Simulation summary

Compound & Space group & Case & Method & Remark & Result \\
\hline
ordered MnFe$_{2}$Mg$_{0.5}$Zn$_{0.5}$N & I4/mmm & - & HSEsol & - & total magnetic moment per atom 1.71 μ_B/atom \\
W$_{11}$V$_{5}$ & P4/mmm & neutral missing tungsten atom (Va$_\text{W}$) (site 4 of 4), V-rich limit, 32-atom supercell & LDA & doubtful: it includes the strain energy of another functional's geometry & formation energy E$_{f}$ 4.55 eV \\